According to r²SCAN+rVV10, a (11-20)-oriented Br6 Cd1 Sb1 Tl1 surface (space group #149) (slab thickness = 7.1 Å) has a γ_surf of 0.16 J/m2.

At the DFT-PBEsol level, the (110) surface of CoCr2Te4 (space group C2/m) (11.2 Å film) shows a γ_surf of 0.67 J/m2.

According to DFT-PBEsol, a (110)-oriented Rh1 Sb1 V1 surface (space group #216) (slab thickness = 8.5 Å) has a γ_surf of 1.41 J/m2.

According to DFT-HSE06, a (110)-oriented Ag1 La3 O6 surface (space group #10) (slab thickness = 6.4 Å) has a γ_surf of 0.65 J/m2.

At the r²SCAN+SOC level, a (010)-oriented Ag1 Ge1 P3 Si1 surface (space group #8) (slab thickness = 3.8 Å) (remark: doubtful: it includes the strain energy of another functional's geometry) shows a γ_surf of 0.60 J/m2.

At the MACE-MPA-0 (machine-learned potential) level, a (0001)-oriented In3 Ir2 surface (space group #164) (slab thickness = 5.5 Å) shows a γ_surf of 0.95 J/m2.

At the DFT (LDA) level, a (001)-oriented Ga1 Pt2 Si1 surface (space group #11) (slab thickness = 6.2 Å) (remark: doubtful: it includes the strain energy of another functional's geometry) shows a γ_surf of 1.48 J/m2.

According to HSE12s, a (11-20)-oriented Br2 Li4 N1 Na1 surface (space group #166) (slab thickness = 7.6 Å) (remark: doubtful: it includes the strain energy of another functional's geometry) has a γ_surf of 0.27 J/m2.

According to mBEEF, the (110) surface of YAu3Ga2 (space group C2/m) (8.5 Å film) (remark: doubtful: it includes the strain energy of another functional's geometry) has a γ_surf of 1.04 J/m2.

At the r²SCAN+rVV10 level, a (11-20)-oriented F6 Pd1 Rb1 surface (space group #166) (slab thickness = 11.6 Å) shows a γ_surf of 0.21 J/m2.

At the DFT-PBEsol level, a (100)-oriented Ag3 Mn1 Se4 surface (space group #121) (slab thickness = 14.6 Å) shows a γ_surf of 0.16 J/m2.

According to HISS, the (100) surface of CoPd3Ni4 (space group I4/mmm) (5.5 Å film) (remark: doubtful: it includes the strain energy of another functional's geometry) has a γ_surf of 1.24 J/m2.

According to DFT-HSE06, a (100)-oriented Ir2 La1 Mg4 surface (space group #136) (slab thickness = 4.2 Å) (remark: doubtful: it includes the strain energy of another functional's geometry) has a γ_surf of 1.18 J/m2.

At the SevenNet-l3i5 (machine-learned potential) level, the (001) surface of Mg5ZnGa6 (space group Immm) (19.0 Å film) shows a γ_surf of 0.44 J/m2.

According to DFT-PBEsol, the (100) surface of BeP2 (space group P21/c) (7.9 Å film) has a γ_surf of 0.84 J/m2.

At the WC level, a (110)-oriented aluminium orthovanadate surface (space group #63) (slab thickness = 9.1 Å) (remark: doubtful: it includes the strain energy of another functional's geometry) shows a γ_surf of 1.48 J/m2.

At the OFR2 level, a (001)-oriented Ba2 Mo1 O4 surface (space group #139) (slab thickness = 13.5 Å) (remark: doubtful: it includes the strain energy of another functional's geometry) shows a γ_surf of 0.54 J/m2.

At the PET-OMat-S (machine-learned potential) level, a (11-20)-oriented Ga4 In1 P5 surface (space group #160) (slab thickness = 5.9 Å) shows a γ_surf of 0.71 J/m2.

At the DFT-r2SCAN level, the (100) surface of Ni7GaP2 (space group I4/mmm) (3.6 Å film) shows a γ_surf of 1.88 J/m2.

According to SCAN+rVV10, a (311)-oriented Ra2 Sn1 surface (space group #225) (slab thickness = 10.2 Å) (remark: doubtful: it includes the strain energy of another functional's geometry) has a γ_surf of 0.58 J/m2.

At the N12 level, the (10-11) surface of SrCaSn6 (space group R-3m) (11.5 Å film) (remark: doubtful: it includes the strain energy of another functional's geometry) shows a γ_surf of 0.41 J/m2.

According to DFT-r2SCAN, a (010)-oriented Ca1 Ga2 Ge2 Sr2 surface (space group #71) (slab thickness = 9.2 Å) has a γ_surf of 0.94 J/m2.

According to PET-OMat-S (machine-learned potential), a (10-10)-oriented Ga2 La1 Ni2 Sc1 surface (space group #164) (slab thickness = 11.0 Å) has a γ_surf of 1.48 J/m2.

At the DFT-PBEsol level, a (11-20)-oriented Au3 Sn3 Zn1 surface (space group #148) (slab thickness = 7.9 Å) shows a γ_surf of 0.60 J/m2.

At the DFT-HSE06 level, the (100) surface of NaAlSe2 (space group I4/mcm) (11.3 Å film) shows a γ_surf of 0.14 J/m2.

At the DFT-r2SCAN level, a (10-11)-oriented In4 Ir1 Rh2 surface (space group #166) (slab thickness = 7.7 Å) shows a γ_surf of 1.36 J/m2.

At the TM level, a (100)-oriented C1 Ca1 N1 Ni1 surface (space group #129) (slab thickness = 8.6 Å) (remark: doubtful: it includes the strain energy of another functional's geometry) shows a γ_surf of 1.65 J/m2.

According to SOGGA, a (10-10)-oriented Ti1 V2 surface (space group #194) (slab thickness = 8.7 Å) (remark: doubtful: it includes the strain energy of another functional's geometry) has a γ_surf of 2.33 J/m2.

According to MS-PBEl, a (11-20)-oriented P1 Pd1 Sr1 surface (space group #187) (slab thickness = 8.2 Å) (remark: doubtful: it includes the strain energy of another functional's geometry) has a γ_surf of 0.99 J/m2.

At the PET-OMat-S (machine-learned potential) level, a (0001)-oriented Co3 Ti1 surface (space group #166) (slab thickness = 18.4 Å) shows a γ_surf of 2.17 J/m2.

According to BLYP, the (11-20) surface of MgBe2P2 (space group P-3m1) (10.9 Å film) (remark: doubtful: it includes the strain energy of another functional's geometry) has a γ_surf of 0.57 J/m2.

According to MEAM (force field), a (101)-oriented Mo1 Pt1 surface (space group #123) (slab thickness = 9.0 Å) has a γ_surf of 2.26 J/m2.